DFT results

At the DFT (r2SCAN) level, AgIn5Se8 (No. 111) shows a lowest optical-branch frequency at the BZ center (negative for an imaginary mode) of 33.65 cm-1, an average κL at 300 K of 2.191 W m⁻¹ K⁻¹, a κph(300 K) perpendicular to the c axis of 2.696 W m⁻¹ K⁻¹, a lattice thermal conductivity in the c direction at 300 K of 1.179 W m⁻¹ K⁻¹ and an isotropic average of the lattice thermal conductivity tensor at 300 K in the absence of isotopic disorder of 2.209 W m⁻¹ K⁻¹.
According to DFT (LDA), SSeTe2Zr2 (No. 156) ((0001) biaxial strain, ε = -3%) has a lowest optical-branch frequency at the BZ center (negative for an imaginary mode) of 25.80 cm-1.
At the DFT-PBEsol level, TaTe4 (No. 124) (shear strain of +1.12% between the [110] and [001] directions) shows a lowest optical-branch frequency at the BZ center (negative for an imaginary mode) of 46.69 cm-1.
At the r2SCAN+D4 level, wurtzite SeZn (No. 186) ((10-10) biaxial strain, ε = -1.5%) shows a lowest optical-branch frequency at the BZ center (negative for an imaginary mode) of 51.04 cm-1, a relative permittivity εr (electronic contribution, averaged over directions) of 6.278 and an orientationally averaged refractive index in the long-wavelength limit of 2.506. In experiments on unstrained SeZn (F-43m), the refractive index is 2.44 (at 2000 nm, 298 K). In experiments on unstrained SeZn (cubic, F-43m), the electronic permittivity is 5.9.